rock-salt CaO (Fm-3m), -1% biaxial strain in the (111) plane by HSE06 -> calculated smallest direct gap 5.650 eV; vs observed: unstrained CaO (NaCl type, Fm-3m): smallest direct gap = 6.88 eV (single crystal, 2 K, direct gap at X point)
θ-Al2O3 (C2/m), -1% uniaxial strain along [010] by M05-2X -> calculated smallest direct gap 10.62 eV; vs observed: unstrained Al2O3 (sapphire, R-3c): band gap = 9.0 eV
SiGe (R-3m), +3% biaxial strain in the (11-20) plane, other dimensions held by mBJ -> calculated smallest direct gap 1.039 eV
NaNCO (R3m) by PBE0 -> calculated smallest direct gap 6.863 eV